lanthanum rhodium selenide LaRh6Se8 [#148], neutral selenium vacancy defect (3-fold site), 30 atoms per supercell by r²SCAN -> mean outward NN displacement Δr around the defect -0.077 angstrom, largest atomic shift in the host crystal 0.154 angstrom
WIr3Co2 intermetallic, thin (110)-oriented layer, with a thickness of about 8 Å, orientation given in the ordered crystal's own axes by HSE06 -> mean density of states in a window of roughly ±0.2 eV centred on E_F 0.467 states/eV per atom, electron spin polarization in an energy window around E_F -2.60 %, highest spin moment of any atom 2.336 μB